Calculated properties

At the r2SCAN level, Ge on Y's site in cubic Y2O3 [Ia-3] (on the Y site with 6 O neighbours at a mean 2.28 Å, net spin 0 μB at charge +1 and 1 μB at charge 0) (remark: one charge is never the lowest (negative U); the carrier changes its orbital on the way; one vibration describes it poorly; the host also self-traps holes; such barriers missed their lab check, and real ones can be far lower) shows a classical h⁺ capture barrier (CCD curve crossing, q_initial = 0) of 0.54 eV. According to HISS, Co_Ge in rutile GeO2 (total spin moment of 2 μB in the -1 charge state and 3 μB in the -2 charge state, with a metastable structure in the -1 charge state) (remark: a lower electronic state was found; from an extrapolated curve; such barriers missed their lab check, and real ones can be far lower) has a classical h⁺ capture barrier (CCD curve crossing, q_initial = -2) of 0.86 eV. According to HISS, an As-for-Si substitution next to a vanadium-for-Si substitution in 4H-CSi (hk configuration on Si sites, total magnetic moment 1 μ_B for q = +1 and 2 μ_B for q = 0) (remark: from an extrapolated curve; such barriers missed their lab check, and real ones can be far lower) has a classical h⁺ capture barrier (CCD curve crossing, q_initial = 0) of 0.79 eV. At the r2SCAN level, F_O-v_Ga in monoclinic Ga2O3 (Ga site with 4 O neighbours at a mean 1.84 Å and O site with 3 Ga neighbours at a mean 1.91 Å, magnetic moment 2 μ_B at q = 0 and 1 μ_B at q = -1) (remark: from an extrapolated curve; such barriers missed their lab check, and real ones can be far lower) shows an electron capture barrier E_b (classical, CCD, initial charge state q = 0) of 0.62 eV and a Marcus barrier height for electron trapping at the defect with charge 0 of 0.78 eV. At the HISS level, Al_Si-v_N in β-N4Si3 (N site with Si coordination number 3 and average bond distance 1.73 Å, supercell moment 0 μB for charge +2, 1 μB for charge +1) (remark: one charge is never the lowest (negative U); from an extrapolated curve; such barriers missed their lab check, and real ones can be far lower) shows an electron capture barrier E_b (classical, CCD, initial charge state q = +2) of 0.82 eV. According to HSE06, Ga_Si-Mn_i in diamond cubic Si [Fd-3m, #227] (net spin moment: 5 μB for charge +1, 4 μB for charge 0) (remark: the carrier changes its orbital on the way; from an extrapolated curve; such barriers missed their lab check, and real ones can be far lower) has an electron capture barrier E_b (classical, CCD, initial charge state q = +1) of 0.12 eV and a classical h⁺ capture barrier (CCD curve crossing, q_initial = 0) of 1.66 eV. At the r2SCAN level, Lu_Hf-Lu_Hf in monoclinic HfO2 [P2_1/c, #14] (total spin moment of 0 μB in the 0 charge state and 1 μB in the -1 charge state, with a metastable structure in the -1 charge state) (remark: one charge is never the lowest (negative U); the carrier changes its orbital on the way; one vibration describes it poorly; from an extrapolated curve; such barriers missed their lab check, and real ones can be far lower) shows an electron capture barrier E_b (classical, CCD, initial charge state q = 0) of 0.00 eV and a Marcus barrier height for electron trapping at the defect with charge 0 of 0.00 eV. According to HSE06, Co_Al in rhombohedral AlLaO3 (total spin moment of 2 μB in the 0 charge state and 3 μB in the -1 charge state, with a metastable structure in the 0 charge state) (remark: a lower electronic state was found; such barriers missed their lab check, and real ones can be far lower) has an electron capture barrier E_b (classical, CCD, initial charge state q = 0) of 0.92 eV, a Marcus barrier height for electron trapping at the defect with charge 0 of 0.99 eV, a classical h⁺ capture barrier (CCD curve crossing, q_initial = -1) of 0.20 eV and a Marcus hole-capture barrier, q = -1 of 0.15 eV. At the r2SCAN level, v_Ge-O_i in diamond-cubic Ge [Fd-3m, #227] (net spin moment: 0 μB for charge 0, 1 μB for charge -1) (remark: depends on the cell's size; from an extrapolated curve; such barriers missed their lab check, and real ones can be far lower) shows an electron capture barrier E_b (classical, CCD, initial charge state q = 0) of 0.16 eV and a classical h⁺ capture barrier (CCD curve crossing, q_initial = -1) of 0.04 eV. At the DD-r2SCAN level, W_Al in wurtzite AlN [P6_3mc, #186] (net spin moment: 0 μB for charge +3, 1 μB for charge +2) (remark: such barriers missed their lab check, and real ones can be far lower) shows a classical h⁺ capture barrier (CCD curve crossing, q_initial = +2) of 0.42 eV and a Marcus hole-capture barrier, q = +2 of 0.40 eV. According to HSE06, Au_Hf in ordered Hf0.5Zr0.5O2 [Pc, #7] (net spin moment: 1 μB for charge -2, 0 μB for charge -3) (remark: it has rearranged away from the named sites; one vibration describes it poorly; the host also self-traps holes; such barriers missed their lab check, and real ones can be far lower) has a classical h⁺ capture barrier (CCD curve crossing, q_initial = -3) of 1.48 eV and a Marcus hole-capture barrier, q = -3 of 0.48 eV. According to HSE06, Be on Al's site in alpha-Al2O3 [R-3c] (net spin 3 μB at charge +2 and 2 μB at charge +1) (remark: the spin is unsure; such barriers missed their lab check, and real ones can be far lower) has a classical h⁺ capture barrier (CCD curve crossing, q_initial = +1) of 0.14 eV. According to HSE06, P_N-Sc_Ga in wurtzite GaN (net spin moment: 1 μB for charge +1, 0 μB for charge 0) (remark: the pair isn't bound at some charges; such barriers missed their lab check, and real ones can be far lower) has an electron capture barrier E_b (classical, CCD, initial charge state q = +1) of 2.15 eV. At the HSE06 level, Cu on Zn's site in zinc-blende ZnSe [F-43m] (net spin 1 μB at charge 0 and 0 μB at charge -1) (remark: from an extrapolated curve; such barriers missed their lab check, and real ones can be far lower) shows a classical h⁺ capture barrier (CCD curve crossing, q_initial = -1) of 0.31 eV. At the HSE06 level, interstitial Zr in monoclinic ZrO2 [P21/c] (net spin 0 μB at charge 0 and 1 μB at charge -1, in a metastable form at charge 0) (remark: the carrier changes its orbital on the way; one vibration describes it poorly; from an extrapolated curve; such barriers missed their lab check, and real ones can be far lower) shows an electron capture barrier E_b (classical, CCD, initial charge state q = 0) of 0.13 eV and a Marcus barrier height for electron trapping at the defect with charge 0 of 0.06 eV. According to DD-r2SCAN, Cu_Hf in HfO4Si [I4_1/amd, #141] (net spin moment: 2 μB for charge -1, 1 μB for charge -2) (remark: from an extrapolated curve; such barriers missed their lab check, and real ones can be far lower) has a classical h⁺ capture barrier (CCD curve crossing, q_initial = -2) of 0.21 eV. At the DD-r2SCAN level, v_As in zinc-blende AlAs (net spin moment: 0 μB for charge +1, 1 μB for charge 0) (remark: one charge is never the lowest (negative U); the carrier changes its orbital on the way; from an extrapolated curve; such barriers missed their lab check, and real ones can be far lower) shows an electron capture barrier E_b (classical, CCD, initial charge state q = +1) of 0.06 eV. At the r2SCAN level, Ni_Cd in zinc-blende CdTe (net spin moment: 2 μB for charge 0, 1 μB for charge -1) (remark: such barriers missed their lab check, and real ones can be far lower) shows an electron capture barrier E_b (classical, CCD, initial charge state q = 0) of 0.00 eV, a Marcus barrier height for electron trapping at the defect with charge 0 of 0.00 eV and a Marcus hole-capture barrier, q = -1 of 1.16 eV. According to HSE06, Sb_La in A-La2O3 (total spin moment of 0 μB in the +2 charge state and 1 μB in the +1 charge state, with a metastable structure in the +2 charge state) (remark: one charge is never the lowest (negative U); from an extrapolated curve; such barriers missed their lab check, and real ones can be far lower) has an electron capture barrier E_b (classical, CCD, initial charge state q = +2) of 0.42 eV. According to HISS, Ga_P in 3C-GaP (net spin moment: 2 μB for charge 0, 1 μB for charge -1) (remark: the spin is unsure; the carrier changes its orbital on the way; from an extrapolated curve; such barriers missed their lab check, and real ones can be far lower) has an electron capture barrier E_b (classical, CCD, initial charge state q = 0) of 0.82 eV and a classical h⁺ capture barrier (CCD curve crossing, q_initial = -1) of 0.57 eV. At the r2SCAN level, Au_Zn in wurtzite OZn [P6_3mc, #186] (net spin moment: 0 μB for charge +1, 1 μB for charge 0) (remark: one vibration describes it poorly; from an extrapolated curve; such barriers missed their lab check, and real ones can be far lower) shows a classical h⁺ capture barrier (CCD curve crossing, q_initial = 0) of 0.19 eV. At the DD-r2SCAN level, F_O-Mg_Si in low quartz (O2Si) (net spin moment: 1 μB for charge 0, 0 μB for charge -1) (remark: from an extrapolated curve; such barriers missed their lab check, and real ones can be far lower) shows a classical h⁺ capture barrier (CCD curve crossing, q_initial = -1) of 0.93 eV. At the DD-r2SCAN level, Zn_In-H_i in cubic In2O3 (In site type: 6 × O at mean 2.19 Å, spin polarization 1 μB at q = +1 and 0 μB at q = 0, metastable minimum used for q = +1) (remark: the carrier changes its orbital on the way; such barriers missed their lab check, and real ones can be far lower) shows an electron capture barrier E_b (classical, CCD, initial charge state q = +1) of 0.29 eV and a Marcus barrier height for electron trapping at the defect with charge +1 of 0.63 eV. At the HISS level, Si_Ga-v_Ga in GaInO4Zn [P2/m, #10] (ordered cation arrangement, net magnetization 1 μB (q = +1), 0 μB (q = 0)) (remark: one charge is never the lowest (negative U); from an extrapolated curve; such barriers missed their lab check, and real ones can be far lower) shows a classical h⁺ capture barrier (CCD curve crossing, q_initial = 0) of 0.07 eV. At the r2SCAN level, Mn_Mg in MgO [Fm-3m, #225] (net spin moment: 3 μB for charge +2, 4 μB for charge +1) (remark: the carrier changes its orbital on the way; from an extrapolated curve; such barriers missed their lab check, and real ones can be far lower) shows an electron capture barrier E_b (classical, CCD, initial charge state q = +2) of 1.36 eV. According to DD-r2SCAN, v_Ti in rutile O2Ti [P4_2/mnm, #136] (total spin moment of 0 μB in the -2 charge state and 1 μB in the -3 charge state, with a metastable structure in the -3 charge state) (remark: one charge is never the lowest (negative U); depends on the cell's size; the host also self-traps holes; such barriers missed their lab check, and real ones can be far lower) has a classical h⁺ capture barrier (CCD curve crossing, q_initial = -3) of 1.32 eV and a Marcus hole-capture barrier, q = -3 of 2.11 eV. According to HSE06, Sn_C-v_C in C [Fd-3m, #227] (net spin moment: 1 μB for charge +1, 2 μB for charge 0) (remark: from an extrapolated curve; such barriers missed their lab check, and real ones can be far lower) has a classical h⁺ capture barrier (CCD curve crossing, q_initial = 0) of 2.07 eV.